When S on N's site next to a vacancy of N in BN (F-43m) (charge +1, spin 1/2, about Cs symmetry) is calculated with PBEsol on HSE06 geometries (remark: a lower, rearranged state exists), the spin population summed over all B atoms is 0.80 electrons, the spin population summed over all N atoms is 0.18 electrons and the spin population summed over all S atoms is 0.02 electrons.